GeBiSbSe4 in No. 160 | LDA | enthalpy of formation: -0.3 eV per atom
KScTi2O6 in No. 38 | LDA | enthalpy of formation: -3.3 eV per atom
ordered Zr0.5Ti0.5Si2 in No. 38 | GGA-PBEsol | enthalpy of formation: -0.7 eV per atom
Mg10GaBi in No. 5 | vdW-DF-C09 | enthalpy of formation: 0.0 eV per atom
B4N3Sb in P-6m2 | PBE+D3(BJ) | enthalpy of formation: 1.2 eV per atom
GeHfO3 in No. 221 | GGA-PBE | enthalpy of formation: -2.2 eV per atom
CrFe2Ni in No. 99 | GGA-PBE | enthalpy of formation: 0.1 eV per atom
PdNi3Si4 in Pm | vdW-DF (remark: doubtful: it includes the strain energy of another functional's geometry) | enthalpy of formation: -0.3 eV per atom
ZrMoO5 in Pm | LDA (remark: doubtful: it includes the strain energy of another functional's geometry) | enthalpy of formation: -2.8 eV per atom
ScB5N6 in No. 156 | MACE-MPA-0 (machine-learned potential) | enthalpy of formation: -1.0 eV per atom
Ag3CdNiSe4 in P-43m | SevenNet-0 (machine-learned potential) | enthalpy of formation: -0.1 eV per atom
SnGeGaSb3S8 in Pm | PET-MAD-S 1.6 (machine-learned potential) (remark: doubtful: it includes the strain energy of another functional's geometry) | enthalpy of formation: -0.2 eV per atom
ordered Ta0.75Nb0.25C in No. 123 | GGA-PBE | enthalpy of formation: -0.7 eV per atom
Mg2PI in No. 160 | r2SCAN+D3(BJ) | enthalpy of formation: -0.8 eV per atom
LiRhPtBi in F-43m | GGA-PBEsol | enthalpy of formation: -0.2 eV per atom
CrFeNi2 in No. 99 | GGA-PBE | enthalpy of formation: 0.0 eV per atom
CsNaO8I2 in No. 166 | GGA-PBE (remark: doubtful: it includes the strain energy of another functional's geometry) | enthalpy of formation: -0.6 eV per atom
Y2InAl2N5 in R3m | MACE-MPA-0+D3(BJ) (machine-learned potential) | enthalpy of formation: -1.1 eV per atom
GeHf3O8 in No. 63 | PW91 (remark: doubtful: it includes the strain energy of another functional's geometry) | enthalpy of formation: -3.0 eV per atom
MoSn2S3Se3 in P3m1 | LAK (remark: doubtful: it includes the strain energy of another functional's geometry) | enthalpy of formation: -0.4 eV per atom
Sc2InN3 in No. 164 | PET-MAD-S 1.6 (machine-learned potential) | enthalpy of formation: -1.5 eV per atom
Li2AgP in No. 194 | r²SCAN | enthalpy of formation: -0.6 eV per atom
fluorite TiO2 | LDA | enthalpy of formation: -3.2 eV per atom; vs experiment: TiO2 (orthorhombic): formation enthalpy = -912 kJ/mol (293 K)
InGaSb2 in P3m1 | PET-OMat-S+D3(BJ) (machine-learned potential) | enthalpy of formation: 0.0 eV per atom